[r2SCAN] Cd4SSe3 [P3m1], Ag on the Cd site (site 3 of 8), 1 in 24: lattice constant a = 4.281 Å, lattice constant c = 28.09 Å, mean distance from the doped site to its 4 nearest neighbours = 2.612 Å, change in volume per atom = -0.391 %
[r2SCAN] Ba2IrBiN [P4/mmm]: lattice constant a = 6.168 Å, lattice constant c = 3.724 Å
[r2SCAN] PdNiAgIn2 [P3m1], Zn substituting for Pd (next to 6 Ag, 2 In and 3 Ni), 1 in 6: lattice constant a = 4.415 Å, lattice constant c = 10.84 Å, mean distance from the doped site to its 11 nearest neighbours = 2.781 Å, change in volume per atom = -0.305 %
[r2SCAN] Ti5W3C4 [R3m], Hf on the W site (site 3 of 3), 1 in 12: lattice constant a = 3.044 Å, lattice constant c = 57.99 Å, mean distance from the doped site to its 3 nearest neighbours = 2.233 Å, change in volume per atom = 0.938 %
[PBEsol] MoCo6Al [P-6m2], Fe on the Co site (site 2 of 2), 1 in 18: lattice constant a = 5.013 Å, lattice constant c = 4.050 Å, mean distance from the doped site to its 12 nearest neighbours = 2.508 Å, change in volume per atom = 0.352 %
[r2SCAN] Pt2CuGa [I4/mmm]: lattice constant a = 3.999 Å, lattice constant c = 6.969 Å
[r2SCAN] CsNa2P [Pmmn], Sr on the Cs site, 1 in 8: lattice constant a = 4.961 Å, lattice constant b = 6.799 Å, lattice constant c = 7.457 Å, mean distance from the doped site to its 16 nearest neighbours = 4.009 Å, change in volume per atom = -1.634 %
[r²SCAN+rVV10] WMo3S6Te2 [P3m1], Re substituting for Mo (site 1 of 3), 1 in 9: lattice constant a = 3.267 Å, lattice constant c = 25.77 Å, mean distance from the doped site to its 6 nearest neighbours = 2.392 Å, change in volume per atom = 0.203 %
[r2SCAN] pyrite-type PbO2, Ge on the Pb site, 12.5% Ge: lattice constant a = 5.286 Å, mean distance from the doped site to its 6 nearest neighbours = 1.960 Å, change in volume per atom = -4.461 %
[r2SCAN] RbMgH2F [P4/mmm], Ba on the Rb site, 1 in 8: lattice constant a = 4.122 Å, lattice constant c = 4.100 Å, mean distance from the doped site to its 12 nearest neighbours = 2.828 Å, change in volume per atom = 2.223 %
[r2SCAN] Ca2RhPt3Si4 [C222]: lattice constant a = 5.799 Å, lattice constant b = 5.803 Å, lattice constant c = 10.13 Å
[r2SCAN] AgAlO2 [Pna2_1], Y on the Ag site, 1 in 8: lattice constant a = 5.410 Å, lattice constant b = 7.164 Å, lattice constant c = 5.319 Å, mean distance from the doped site to its 4 nearest neighbours = 2.289 Å, change in volume per atom = 1.110 %
[r2SCAN] Zr3Zn4In2 [C2/m]: lattice constant a = 10.13 Å, lattice constant b = 4.452 Å, lattice constant c = 8.373 Å, density = 7.563 g/cm³, mean distance to the nearest neighbour = 2.658 Å, β of the conventional cell = 117.2 °
[r2SCAN] TiW2NbO8 [Imm2]: lattice constant a = 6.847 Å, lattice constant b = 6.878 Å, lattice constant c = 5.716 Å, density = 7.853 g/cm³, mean distance to the nearest neighbour = 1.970 Å, shortest distance between two atoms = 1.915 Å
[r2SCAN] Ba3Sc2WO9 [P-3m1]: lattice constant a = 5.823 Å, lattice constant c = 7.148 Å
[r2SCAN] Sc7Te [Cmcm], P on the Te site, 1 in 4: lattice constant a = 3.635 Å, lattice constant b = 11.49 Å, lattice constant c = 18.37 Å, mean distance from the doped site to its 11 nearest neighbours = 3.023 Å, change in volume per atom = -1.631 %